Within SevenNet-l3i5 (machine-learned potential), WFe2B3 in C2/m is found to have a shear modulus (Hill average) of 112.8 GPa, a Young's modulus (Hill average) of 299.0 GPa and an energy relative to the Amm2 order of 23.39 meV/atom.

Within PET-OMat-S (machine-learned potential), Cu6P3As in R-3m is found to have a shear modulus (Hill average) of 23.37 GPa, a Young's modulus (Hill average) of 64.85 GPa, an elastic constant C11 of 136.7 GPa, an elastic constant C12 of 89.72 GPa, an elastic constant C13 of 72.18 GPa and an elastic constant C33 of 127.7 GPa.

Within PBEsol, rhombohedral InAlPBi in R3m, rhombohedral is found to have a shear modulus (Hill average) of 24.71 GPa, a Young's modulus (Hill average) of 63.76 GPa, an elastic constant C11 of 88.73 GPa, an elastic constant C12 of 35.42 GPa, an elastic constant C13 of 27.46 GPa and an elastic constant C33 of 97.77 GPa.

trigonal Ge11Si in P3m1, trigonal was studied in GFN1-xTB (tight binding), where its shear modulus (Hill average) equals 33.73 GPa, its Young's modulus (Hill average) equals 87.22 GPa, its elastic constant C11 equals 120.9 GPa, its elastic constant C12 equals 50.82 GPa, its elastic constant C13 equals 39.17 GPa and its elastic constant C33 equals 131.4 GPa.

Within GFN1-xTB (tight binding), In4P3As in Cm is found to have a shear modulus (Hill average) of 21.97 GPa, a Young's modulus (Hill average) of 59.09 GPa, a Poisson's ratio (Hill average) of 0.345, a Vickers hardness (empirical estimate) of 3.317 GPa, a longitudinal speed of sound in a polycrystal of 4.381 km/s and a transverse speed of sound in a polycrystal of 2.131 km/s.

cubic intermetallic TaMnRhAl in F-43m, cubic (fixed TaMnCoAl cell) was studied in PET-OMat-S (machine-learned potential), where its shear modulus (Hill average) equals 144.4 GPa, its Young's modulus (Hill average) equals 372.4 GPa, its elastic constant C11 equals 484.9 GPa, its elastic constant C12 equals 199.3 GPa, its elastic constant C44 equals 145.5 GPa and its Poisson's ratio (Hill average) equals 0.289.

Within SevenNet-l3i5 (machine-learned potential), hexagonal aluminum niobium nitride Al3Nb3N8 in P-6, hexagonal is found to have a shear modulus (Hill average) of 33.28 GPa, a Young's modulus (Hill average) of 92.21 GPa, an elastic constant C11 of 165.3 GPa, an elastic constant C12 of 117.5 GPa, an elastic constant C13 of 102.9 GPa and an elastic constant C33 of 240.6 GPa.

Ag3AsSe4 in I-42m was studied in PET-OMat-S (machine-learned potential), where its shear modulus (Hill average) equals 11.77 GPa, its Young's modulus (Hill average) equals 32.46 GPa, its elastic constant C11 equals 54.31 GPa, its elastic constant C12 equals 39.45 GPa, its elastic constant C13 equals 39.98 GPa and its elastic constant C33 equals 53.07 GPa.

Sn2GeSi in Pmm2 was studied in MACE-MPA-0 (machine-learned potential), where its shear modulus (Hill average) equals 16.21 GPa and its Young's modulus (Hill average) equals 44.00 GPa.

bcc Fe in Im-3m was studied in EAM (force field), where its shear modulus (Hill average) equals 80.38 GPa, its Young's modulus (Hill average) equals 207.7 GPa, its elastic constant C11 equals 227.7 GPa, its elastic constant C12 equals 135.8 GPa and its elastic constant C44 equals 116.8 GPa. As measured, it has a shear modulus of 80.26 GPa (alpha, bcc), a Young's modulus of 197 GPa (refined iron), a C11 of 230 GPa (α, single crystal, 298 K), a C12 of 135 GPa (bcc) and a C44 of 112 GPa (bcc, extrapolated to 0 K).

orthorhombic PbSiGe2 in Pmm2, orthorhombic was studied in PBEsol, where its shear modulus (Hill average) equals 31.88 GPa, its Young's modulus (Hill average) equals 80.37 GPa, its Poisson's ratio (Hill average) equals 0.261, its longitudinal speed of sound in a polycrystal equals 4.024 km/s, its transverse speed of sound in a polycrystal equals 2.290 km/s and its elastic Debye temperature equals 255.9 K.

Within SevenNet-0 (machine-learned potential), tetragonal intermetallic Sr2Mn2ZnPb3 in I4mm, tetragonal is found to have a shear modulus (Hill average) of 13.74 GPa, a Young's modulus (Hill average) of 34.99 GPa, an elastic constant C11 of 41.80 GPa, an elastic constant C12 of 20.84 GPa, an elastic constant C13 of 16.00 GPa and an elastic constant C33 of 42.15 GPa.

B2 CoAl in Pm-3m was studied in EAM (force field), where its shear modulus (Hill average) equals 30.34 GPa, its Young's modulus (Hill average) equals 84.51 GPa, its elastic constant C11 equals 140.6 GPa, its elastic constant C12 equals 126.8 GPa, its elastic constant C44 equals 71.42 GPa and its Poisson's ratio (Hill average) equals 0.393. In the lab, CoAl (Pm-3m) shows a Young's modulus of 300 GPa.

CaF2 in Fm-3m was studied in PET-MAD-S 1.6 (machine-learned potential), where its shear modulus (Hill average) equals 33.04 GPa, its Young's modulus (Hill average) equals 87.80 GPa, its elastic constant C11 equals 148.6 GPa, its elastic constant C12 equals 53.87 GPa and its elastic constant C44 equals 25.88 GPa. Experiment gives it a shear modulus of 42.5 GPa (fluorite), a Young's modulus of 108 GPa (cubic, polycrystal, 293 K), a C11 of 164.4 GPa (single crystal, 293 K, ultrasonic), a C12 of 44.8 GPa (fluorite, single crystal, 298 K) and a C44 of 33.9 GPa (fluorite, single crystal, 298 K).

CsNiP3O9 in R3 was studied in MACE-MPA-0 (machine-learned potential), where its shear modulus (Hill average) equals 30.21 GPa, its Young's modulus (Hill average) equals 74.02 GPa, its elastic constant C11 equals 79.32 GPa, its elastic constant C12 equals 32.89 GPa, its elastic constant C13 equals 19.73 GPa and its elastic constant C33 equals 100.6 GPa.

rhombohedral ordered Zr0.8Ti0.2O2 in R-3m, rhombohedral was studied in SevenNet-l3i5 (machine-learned potential), where its shear modulus (Hill average) equals 85.52 GPa, its Young's modulus (Hill average) equals 228.8 GPa, its elastic constant C11 equals 341.4 GPa, its elastic constant C12 equals 165.2 GPa, its elastic constant C13 equals 197.7 GPa and its elastic constant C33 equals 310.1 GPa.